intermediate of the gas-phase oxidative addition RhCp + H2 → RhH2Cp, triplet, both the breaking and the forming bonds present by ωB97X-D3(BJ) => entropy change from the isolated reactants at 298 K and 1 bar -83.4 J/(mol K), overall charge on the first reactant's atoms by Hirshfeld (stockholder) partitioning 0.00 e, net spin population on the first reactant fragment 1.93
intermediate of the gas-phase ligand exchange Al(N(CH3)2)3 + AlH3 → AlH(N(CH3)2)2 + AlH2(N(CH3)2), singlet, both breaking and forming bonds present by ωB97X-D3(BJ) => entropy change from the isolated reactants at 298 K and 1 bar -147.4 J/(mol K), additional inter-reactant Al–Al bond distance 2.67 Å, Mayer bond order (MBO) of the additional Al···Al interaction between the reactants 0.22, overall charge on the first reactant's atoms by Hirshfeld (stockholder) partitioning 0.07 e
prereaction complex for the ligand exchange WF₆(g) + AlCl₃(g) → WClF₅(g) + AlCl₂F(g), S = 0 by ωB97X-D3(BJ) => entropy change from the isolated reactants at 298 K and 1 bar -136.4 J/(mol K), overall charge on the first reactant's atoms by Hirshfeld (stockholder) partitioning 0.28 e
reactant complex of the gas-phase oxidative addition Rh(hfac)(CO) + NH3 → RhH(hfac)(NH2)(CO), singlet; hfac: hexafluoroacetylacetonate by ωB97X-D3(BJ) => entropy change from the isolated reactants at 298 K and 1 bar -156.2 J/(mol K), overall charge on the first reactant's atoms by Hirshfeld (stockholder) partitioning -0.26 e